Simulation summary

formula & space group & functional & formation energy [eV/atom] \\
\hline
tetragonal TaSiAs & P4/nmm & r²SCAN & -0.55 \\